* Al (No. 225), free-standing [100] nanowire (d = 0.55 nm), temperature 300 K, axial current flow, 6 atoms in the 1D unit cell: DFT-r2SCAN (remark: not checked against measurements; partly reconstructed from the ideal cut) ballistic conductance G_b 5.00 G₀, Sharvin conductance per unit cross section G_Sh/A 1.62 ×10¹⁵ S/m², ballistic G/A as a fraction of the bulk value 1.10, conductivity ratio σ/σ_bulk assuming equal, constant relaxation times 1.07
* Si, nearest-neighbor Mn_i–B_Si pair, charge +1, spin 5/2, about C3v symmetry, nucleus: Si with 4 Si at 2.35 to 2.36 Å, 4.64 Å from the atom with the most spin, mean of 3 alike: PBEsol on HSE06 geometries (remark: the isotropic part lacks core polarization) isotropic HFCC of ²⁹Si -2.38 MHz, ²⁹Si anisotropic hyperfine parameter b (with A∥ = a + 2b) -0.34 MHz
* one platinum atom incorporated in gamma-phase TiAl at the aluminum lattice site 5.5 Å below the (110) surface terminated by aluminum, Miller indices refer to the four-atom cell: r2SCAN+rVV10 on rescaled rev-vdW-DF2 geometries (remark: the same calculation in rev-vdW-DF2 missed its lab check on pure metals; the slab may have a lower magnetic state) E_f(Pt_Al) with respect to solid Pt and Al -1.19 eV
* NH2/NH-terminated amorphous Si3N4 (4.3 NH2/nm², 4.3 NH/nm²), reaction [C6H4S]H* + RuO4 → [C6H4S]ORuO2(OH)* at a full inhibitor layer of benzenethiol (bound by PhSH + NH2* → C6H5S* + NH3; 3.4 per nm²), surface cell area 1.16 nm², p = 10 Pa: transition-state theory on r2SCAN+rVV10 (remark: not checked against measurements; its edge-sharing tetrahedra may be unusually reactive; one patch of a glass that a learned potential made; the slab has a lower form; with estimated vibrations) lg(r_net / s⁻¹) per site, competing pathways excluded, T = 150 °C -4.3, lg(r_net / s⁻¹) per site, competing pathways excluded, T = 250 °C -3.4, lg(r_net / s⁻¹) per site, competing pathways excluded, T = 350 °C -2.7
* gaseous Al(iPr)3, name: triisopropylaluminium: ωB97X-D3(BJ) r(Al-C) (center to ligand) 1.967 Å, θ_min(C–Al–C) 119 °, largest C–Al–C bond angle 120 °
* electron-induced loss of a singly charged iodine cation from gas-phase CHFI2 leaving neutral CHFI and 2 free electrons: r2SCAN-D4//ωB97X-D3(BJ) thermodynamic threshold energy at 0 K 12.33 eV
* the gas-phase reaction CuCl(CO) → CuCl + CO: a collision-limit estimate on ωB97M(2)//PBE0-D3(BJ) (remark: not checked against measurements) log10(k∞,max/s⁻¹) at 200 °C -4.0, log10(k∞,max/s⁻¹) at 300 °C -0.3, log10(k∞,max/s⁻¹) at 400 °C 2.3
* amorphous InGaZnO4 cooled from the melt at 3 K/ps, In atom (neighbours O at 2.06, 2.10, 2.11 and 2.13 Å; nearest metal Zn at 3.21 Å; 4.26 Å from the defect) at an O vacancy (charge +1; the missing O was bonded to 1 Ga and 2 Zn; nearest metals Ga at 1.5 Å, Zn at 2.0 Å, Zn at 2.0 Å, Ga at 2.9 Å and Ga at 3.0 Å): LAK on r2SCAN geometries (remark: not checked against measurements; a learned potential made the glass; the isotropic part lacks core polarization; this form is never the stable one in HSE06) ¹¹⁵In Fermi contact hyperfine coupling 159 MHz, principal ¹¹⁵In hyperfine coupling constant of least magnitude 156 MHz, principal hyperfine parameter A_ii of ¹¹⁵In (second largest in magnitude) 157 MHz, largest-magnitude principal value of the ¹¹⁵In hyperfine tensor 165 MHz
* α-cristobalite SiO2(101) with 4.9 single silanols per nm², band of the symmetric Si-H stretch of SiH2 bonded to I and O (one mode per cell) at the reacting site after the step O-H* + SiH2I2 → O-SiH2I* + HI, 1.6 nm² cell: r2SCAN+rVV10 (remark: not checked against measurements; the product may have lower forms) per-cell infrared absorption intensity for light polarized normal to the surface 6.2 km/mol
* ZrB2 (No. 191), Cu_i: DFT-r2SCAN (remark: not checked against measurements; may not be converged with the cell's size; it pushes an atom of B off its site) E_sol(Cu) vs. bulk Cu 6.57 eV
* In-Zn-O in the amorphous phase (In:Zn at. ratio 1:5), Zn atom (with a share of the trapped electrons; neighbours O at 2.00, 2.00 and 2.04 Å; nearest metal Zn at 2.56 Å; 1.87 Å from the defect) at an O vacancy (charge 0; the missing O was bonded to 4 Zn; nearest metals Zn at 1.7 Å, Zn at 1.9 Å, Zn at 2.1 Å, Zn at 2.8 Å and Zn at 2.9 Å): DFT-r2SCAN (remark: such values missed their lab check; a learned potential made the glass; it may ionize in a larger cell) ⁶⁷Zn quadrupolar coupling constant C_Q 17.2 MHz, η_Q 0.27
* C-doped (10-12)[1-210] symmetric tilt GB in hcp Ru, areal solute density 1/0.69 nm⁻²: DFT-PBEsol (remark: the same calculation in r2SCAN missed its lab check) impurity segregation energy at the preferred site with respect to an interstitial position in bulk Ru (negative = exothermic) -0.83 eV